Within r²SCAN, Ba1 Nb3 S6 (P6$_3$/mcm, hexagonal) is found to have an interband ε$_2$ at 0.5 eV of 0.27, an interband ε$_2$ at 0.75 eV of 0.00, an interband ε$_2$ at 1 eV of 0.00, an interband ε$_2$ at 1.25 eV of 0.00, an interband ε$_2$ at 1.5 eV of 0.00 and an interband ε$_2$ at 2 eV of 3.3.